DFT results

crystal; symmetry; method; structural energy difference relative to the I-42d form [meV per atom]
AgGaSe2; P-4m2; PET-OMAD-S (machine-learned potential); 30.03